1. Ga2SSe, nanosheet: HSE06@PBE (remark: doubtful) electron affinity χ 3.25 eV
2. double perovskite Ca2O6SiTi, +2.4% strain along the [001] axis, no transverse cell relaxation: DFT-PBE calculated direct band gap 2.280 eV
3. chromium(II) fluoride in P2_1/c: DFT-r2SCAN maximum atom-resolved spin moment 3.771 μB [expt.: ordered moment 3.96 μB (distorted rutile, for Cr)]
4. Ag3Zn in R-3m: MS2 DOS near EF (about ±0.2 eV) 0.247 states/eV per atom, mean Fermi velocity ⟨vF⟩ 12.09 10⁵ m/s
5. SnSi4C5 in I-4m2: DFT-PBE a-axis lattice constant 3.187 Å, length of lattice vector c 22.70 Å, ρ_calc 4.192 g/cm^3, avg. NN distance rNN 1.934 Å
6. Hf2MnCo in I4mm: DFT-PBE (remark: doubtful: it includes the strain energy of another functional's geometry) ΔE relative to the P4/mmm ordered structure (33% unlike pairs) 10.24 meV atom⁻¹
7. Mo2NbTa2W in Cmm2, +0.5% equibiaxial strain in (100): DFT-r2SCAN DOS near EF (about ±0.2 eV) 0.687 states/eV per atom, ΔE vs. the undeformed cell 1.102 meV atom⁻¹, avg. in-plane stress (+ = tension) 2.011 GPa
8. Hf3ZrO8 in I-42m: DFT-PBE (remark: doubtful) reciprocal of the direction-averaged inverse hole effective mass 1.254 mₑ
9. BiO6Sc2Ti in R3, at the lattice parameters of TiBiFe2O6: DFT-PBE maximum atom-resolved spin moment 0.308 μB
10. AlNaTe2 in I4/mcm, -1.5% equibiaxial strain in (001): WC electron band mass 0.28 mₑ
11. GeHg2O5Sn in P3m1, under an applied pressure of 3 GPa: r²SCAN+D3(BJ) ΔV/V0 -5.709 %
12. SSe7W4 in P3m1, +0.8% equibiaxial strain in (0001): rev-vdW-DF2 a-axis lattice constant 3.311 Å, length of lattice vector c 25.92 Å, ρ_calc 8.906 g/cm^3, avg. NN distance rNN 2.530 Å, shortest Se–neighbor distance in the first coordination shell 2.547 Å, maximum distance from Se to its first-shell neighbors 2.555 Å
13. Ca3CoO8Si2 in C2/c: DFT-r2SCAN calculated E_CBM − E_VBM over the mesh k-points only (may exceed the true Eg, taken as 0 if below 0.1 eV) 1.63 eV
14. MoReS2Se2 in P-6m2, -1% equibiaxial strain in (0001): r²SCAN+D3(BJ) cell volume per atom 18.5 A^3/atom
15. molybdenum phosphide in P-6m2, under biaxial strain of +2.4% in the (0001) plane, other dimensions fixed: optB88-vdW lowest optical-branch frequency at the BZ center (negative for an imaginary mode) 346.4 cm⁻¹
16. Ga4STe3 in P3m1, under biaxial strain of -3% in the (0001) plane, other dimensions fixed: PBE+D3(BJ) (remark: without LO-TO splitting) maximum zone-center phonon frequency (no LO-TO splitting) 303 cm⁻¹